crystal  space group  method  result
Mg<sub>2</sub>YLa<sub>6</sub>  Fmmm  DFT-r2SCAN  ΔE<sub>f</sub> -0.01 eV per atom
InPdKCl<sub>6</sub>  P312  r²SCAN+rVV10 shifted to the HSE06 gap  photon energy at which the direct absorption coefficient reaches 1 μm⁻¹ 2.79 eV; calculated optical absorption onset relative to E<sub>g</sub> 0.05 eV; photon energy at which the direct absorption coefficient reaches 10 μm⁻¹ 4.31 eV; coefficient of direct absorption for 589 nm light 0.00 per μm; photovoltaic efficiency limit of a 0.5 μm film from direct optical transitions 3.2 %
CuMg<sub>2</sub>Ge  P2<sub>1</sub>/m  DFT-r2SCAN  real part of the dielectric function at 633 nm 2.0; imaginary dielectric function ε<sub>2</sub>(633 nm) 20
ordered Cs<sub>1.5</sub>K<sub>0.5</sub>Se  P-4m2  r²SCAN+rVV10  m<sub>h</sub>* (ab plane) 3.2 m_0; hole mass parallel to the c-axis 1.9 m_0